First-principles data

With r2SCAN meta-GGA, we obtain for a Zn atom (bonded to 4 O; 2.50 Å from the defect) at interstitial H (charge -1; as a hydroxyl; nearest metals Zn at 2.4 Å, Zn at 2.5 Å, Zn at 2.6 Å, In at 3.3 Å and Ga at 3.4 Å) in low-density amorphous structure of InGaZnO4 at 5.53 grams per cubic centimetre (remark: such values missed their lab check; a learned potential made the glass; it may ionize in a larger cell; metals trap two of the electrons, and in HSE06 such forms are almost never as stable as charge +1; includes a lasting rearrangement of the glass) a ⁶⁷Zn quadrupole coupling constant (C_Q) of 22.1 MHz and an electric-field-gradient (EFG) asymmetry η of 0.38.

Calculations on the reaction HCl + Al(OH)2(NHAl(OH)2(H2O))(H2O) → Al(OH)2(NH2)(H2O) + AlCl(OH)2(H2O) in water (undissociated solutes at 1 mol L⁻¹ in pure water, no explicit solvent molecules) with r2SCAN-D4/SMD//B3LYP-D4 (remark: checked against only a few measurements) yield a ΔG at 25 °C of -68.9 kJ/mol.

Calculations on a Cl atom (in Cl3H2HfO2Y; bonded to Hf; accepting an H bond from O; one of 3 alike) of the adsorbed product of the step Y-O-H* + HfCl4 → Y-O-HfCl3* + HCl (earlier: YCp3 binds at O-H and loses Cp as CpH, then H2O replaces the grafted group's Cp with OH, releasing CpH (twice)) on (101) face of alpha-cristobalite SiO2 carrying 4.9 hydroxyls per square nanometre as single silanols (surface concentration Γ = 0.61 nm⁻²) with r2SCAN ΔSCF on r2SCAN+rVV10 geometries (remark: its lab check passed, but had no case like this; one OH had gained or lost an atom beforehand, which the equation doesn't show; the product may have lower forms) yield a BE(Cl 2p3/2) relative to E_vac of the surface prior to adsorption (single-line experimental calibration) of 205.39 eV.

With harmonic transition-state theory on rev-vdW-DF2, we obtain for the dissociation of adsorbed CH3CH(CH3)NC(CH2)NCH(CH3)CH3 into adsorbed CH3CH(CH3)NCCH2 and CH3CH(CH3)N on the Si-terminated NiSi2(111) surface (remark: this method missed its lab check on barriers) a log10 of the forward rate constant in s⁻¹ at 200 °C of 3.5, a log10 of the forward rate constant in s⁻¹ at 300 °C of 5.3, a log10 of the forward rate constant in s⁻¹ at 400 °C of 6.5 and a log10 of the backward rate constant in site⁻¹ s⁻¹ at 300 °C and unit coverages of 8.7.